crystal & case & functional & remark & energy of the initial state relative to the neutral dangling bond alone, H2 in the gas and a hole at the valence edge of Si0.5Ge0.5 [eV] \\
\hline
Ge dangling bond bonded to two Si atoms and one Ge atom near the interface between SiO2 and fully relaxed Si0.5Ge0.5(001) & 0.5 Å into the Si0.5Ge0.5 from interface 2, total charge +1, reaction: Ge-H + H in a bond of the channel → bare Ge + H2 & r2SCAN meta-GGA & one path at one site in one model; the reactants have a lower arrangement; the same calculation in HSE06 missed its lab check & 0.41 \\